Computed values

Calculations on a Be-on-Ga substitution next to an In-on-Ga substitution in beta-gallia (charge +1, spin 1, on the Ga site with 4 O at a mean 1.84 Å and the Ga site with 6 O at a mean 2.00 Å, about C1 symmetry, nucleus: O with 3 Ga at 1.87 to 2.00 Å, 4.55 Å from the atom with the most spin) with r2SCAN on HSE06 geometries (remark: in a test radical the isotropic part was over 25% off the all-electron value) yield an isotropic ¹⁷O hyperfine coupling a of -28.6 MHz and an axial ¹⁷O hyperfine coupling b (A∥ = a + 2b) of -20.7 MHz.